amorphous Al2O3 with 7.2 OH per nm², surface Al atom (bonded to 5 O, and to N of the adsorbate; 1.8 Å below the adsorbate-free surface's top heavy atom) beside intact adsorbed SiH2(NMe2)2, coverage 0.90 per nm²
functional: r²SCAN ΔSCF on r²SCAN+rVV10 geometries
remark: its lab check passed, but had no case like this; one small patch, and a learned potential made the glass; the surface is metastable, as it has a lower form; its calibration, in a metal, may not carry over
E_B(Al 2p3/2) (adsorbate-free surface E_vac = 0, calibrated to one experimental line): 79.78 eV